First-principles data

amorphous Na2Si2O5, V on Si's site, mean over sites, Fermi level at the valence band's top, against bcc V and Si | r2SCAN (remark: the same calculation in HSE06 failed its lab check; a learned potential made the glass) | defect formation energy (q = +1) 0.40 eV | defect formation energy (q = 0) 1.55 eV | defect formation energy (q = -1) 4.59 eV | defect formation energy (q = -2) 8.93 eV